At the Tersoff (force field) level, a 2D slab of boron nitride (ε$_{biax}$ = +3% in plane) shows an E$_{strained}$ − E$_{unstrained}$ of 50.75 meV atom⁻¹ and an average in-plane stress (tensile positive) of 9.340 N/m.
According to MACE-MPA-0 (machine-learned potential), ordered Cd$_{0.5}$Zn$_{0.5}$S$_{0.75}$Se$_{0.25}$ (space group No. 156) (remark: without LO-TO splitting) has a highest optical phonon frequency at Γ of 306 cm^-1.
At the GLLB-SC level, PbCdGeS4 (space group I-4) shows a m$_{e}$* of 1.08 mₑ.
According to GFN1-xTB (tight binding), ordered AlAs$_{0.5}$P$_{0.5}$ (space group No. 156) ((10-10) biaxial strain, ε$_{∥}$ = +3%, ε$_{⊥}$ = 0) has a frequency of the lowest Γ-point optical mode (negative values denote imaginary frequencies) of 73.64 cm^-1.